| compound | space group | case | theory | result | measured |
|---|---|---|---|---|---|
| scandium oxyiodide (ScOI) | C2/m, no. 12 | - | r2SCAN+rVV10 | theoretical density 4.66 g/cm3; ΔE vs. competing phases -23 meV per atom; energy of cohesion 5.66 eV/atom | - |
| Ta3AlC | Cmcm | - | DFT (r2SCAN) | theoretical density 13.08 g/cm3; energy of cohesion 7.53 eV/atom; electronic DOS g(E_F) 0.344 per eV per atom | - |
| Mg3HgTe4 | R3m | - | r2SCAN+rVV10 | theoretical density 4.82 g/cm3; ΔE vs. competing phases 7 meV per atom; energy of cohesion 2.83 eV/atom | - |
| hafnium cadmium antimonide HfCd₇Sb₁₆ | I222, no. 23 | - | r2SCAN+rVV10 | theoretical density 6.55 g/cm3; ΔE vs. competing phases 119 meV per atom; energy of cohesion 2.51 eV/atom; electronic DOS g(E_F) 0.15 per eV per atom | - |
| calcium cobalt oxide Ca₂Co₃O₈ | R3̄m, no. 166 | - | DFT (r2SCAN) | theoretical density 4.41 g/cm3; ΔE vs. competing phases 29 meV per atom; energy of cohesion 4.98 eV/atom | - |
| V3GaH3 | Pm-3n | - | DFT (r2SCAN) | theoretical density 6.08 g/cm3; ΔE vs. competing phases 9 meV per atom; energy of cohesion 3.68 eV/atom; electronic DOS g(E_F) 0.34 per eV per atom | - |
| barium tungsten oxide Ba₃W₂O₉ | R3̄c, no. 167 | - | DFT (r2SCAN) | theoretical density 7.35 g/cm3; ΔE vs. competing phases -2 meV per atom; energy of cohesion 6.30 eV/atom | - |
| praseodymium silver arsenide PrAgAs₂ | Pnma, no. 62 | - | r2SCAN+rVV10 | theoretical density 7.54 g/cm3; ΔE vs. competing phases -28 meV per atom; electronic DOS g(E_F) 0.12 per eV per atom | - |
| lithium strontium phosphide LiSrP | P6₃/mmc, no. 194 | - | r2SCAN+rVV10 | theoretical density 3.16 g/cm3; ΔE vs. competing phases -72 meV per atom; energy of cohesion 3.53 eV/atom | - |
| NiV₁₅Si₈O₅₆ | R3, no. 146 | - | DFT (r2SCAN) | theoretical density 2.98 g/cm3; ΔE vs. competing phases 99 meV per atom; energy of cohesion 5.86 eV/atom | - |
| yttrium hafnium nitride Y₁₆Hf₄N₂₁ | P1, no. 1 | spin polarisation off | DFT (r2SCAN) | theoretical density 6.99 g/cm3; energy of cohesion 6.55 eV/atom; electronic DOS g(E_F) 0.078 per eV per atom | - |
| calcium indium nitride Ca₂InN | Cmcm, no. 63 | - | DFT (LDA) | theoretical density 4.25 g/cm3; ΔE vs. competing phases -18 meV per atom; electronic DOS g(E_F) 0.31 per eV per atom | Ca2InN (orthorhombic): density = 3.915 g/cm³ (single crystal, 160 K, X-ray density from lattice parameters) |
| Zr3Ta2C5 | R-3m | - | r2SCAN+rVV10 | theoretical density 9.52 g/cm3; ΔE vs. competing phases 5 meV per atom; energy of cohesion 8.27 eV/atom; electronic DOS g(E_F) 0.24 per eV per atom | - |
| scandium molybdenum oxide Sc₆MoO₁₂ | R3̄, no. 148 | - | DFT (r2SCAN) | theoretical density 4.31 g/cm3; ΔE vs. competing phases 9 meV per atom; energy of cohesion 6.86 eV/atom | - |
| IrAl₃₁Sb₈As₂₄ | Cm, no. 8 | spin polarisation off | r2SCAN+rVV10 | theoretical density 4.08 g/cm3; energy of cohesion 3.87 eV/atom | - |
| cesium dysprosium mercury telluride CsDyHgTe₃ | Cmcm, no. 63 | - | HSE06+D3 | theoretical density 7.07 g/cm3; ΔE vs. competing phases -25 meV per atom | - |
| strontium lanthanum hydride SrLaH₅ | I4₁md, no. 109 | - | DFT (r2SCAN) | theoretical density 4.20 g/cm3; ΔE vs. competing phases 8 meV per atom; energy of cohesion 3.16 eV/atom | - |
| rubidium barium strontium oxide RbBa₂₃Sr₈O₃₂ | P4/mmm, no. 123 | - | r2SCAN0 | theoretical density 5.75 g/cm3; ΔE vs. competing phases 56 meV per atom | - |
| Co₈GaO₄(PO₄)₃F₄ | P1, no. 1 | - | r2SCAN+U | theoretical density 4.47 g/cm3; ΔE vs. competing phases 65 meV per atom | - |
| Ge7WF32 | R3m | - | optB86b-vdW | theoretical density 3.40 g/cm3; ΔE vs. competing phases 96 meV per atom | - |
| copper nickel manganese oxide CuNiMnO₄ | P4₁22, no. 91 | - | r2SCAN+U | theoretical density 5.67 g/cm3; ΔE vs. competing phases 42 meV per atom | - |
| alpha-zinc diphosphide | - | - | DFT (r2SCAN) | theoretical density 3.59 g/cm3; ΔE vs. competing phases -122 meV per atom; energy of cohesion 3.08 eV/atom | density = 3.51 g/cm³ (tetragonal) |
| La16Ir16Si8S | P1 | no spin | DFT (r2SCAN) | theoretical density 10.37 g/cm3; energy of cohesion 6.23 eV/atom; electronic DOS g(E_F) 0.521 per eV per atom | - |
| tantalum tetratelluride (TaTe₄) | P4/ncc, no. 130 | - | r2SCAN+rVV10 | theoretical density 7.76 g/cm3; ΔE vs. competing phases -21 meV per atom; energy of cohesion 3.97 eV/atom; electronic DOS g(E_F) 0.15 per eV per atom | - |
| Sr₂FeCrAsO₃ | P4/nmm, no. 129 | - | DFT (r2SCAN) | theoretical density 5.52 g/cm3; ΔE vs. competing phases -32 meV per atom; energy of cohesion 5.03 eV/atom | - |
| K₂B₂S₇ | C2/c, no. 15 | - | r2SCAN+rVV10 | theoretical density 2.22 g/cm3; ΔE vs. competing phases -19 meV per atom; energy of cohesion 4.05 eV/atom | - |
| Ru-Ir compound Ru₄Ir₃ | R3̄m, no. 166 | - | DFT (r2SCAN) | theoretical density 16.87 g/cm3; ΔE vs. competing phases 32 meV per atom; energy of cohesion 6.66 eV/atom; electronic DOS g(E_F) 0.89 per eV per atom | - |
| Ti-Cu compound TiCu₂ | Cmcm, no. 63 | - | DFT (r2SCAN) | theoretical density 7.38 g/cm3; ΔE vs. competing phases -9 meV per atom; energy of cohesion 4.28 eV/atom; electronic DOS g(E_F) 0.30 per eV per atom | - |
| silver mercury sulfide AgHgS | C2/m, no. 12 | - | r2SCAN+rVV10 | theoretical density 8.18 g/cm3; ΔE vs. competing phases 24 meV per atom; energy of cohesion 2.47 eV/atom | - |
| L12 VPd₃ | - | - | DFT (r2SCAN) | theoretical density 10.55 g/cm3; ΔE vs. competing phases -6 meV per atom; energy of cohesion 4.52 eV/atom | - |
| Tl2MnCl4 | P21/m | - | r2SCAN+rVV10 | theoretical density 5.04 g/cm3; ΔE vs. competing phases 47 meV per atom; energy of cohesion 3.30 eV/atom | - |
| strontium rhodium silicide SrRh₃Si₂ | Imma, no. 74 | - | DFT (r2SCAN) | theoretical density 7.61 g/cm3; ΔE vs. competing phases -65 meV per atom; energy of cohesion 5.52 eV/atom; electronic DOS g(E_F) 0.34 per eV per atom | - |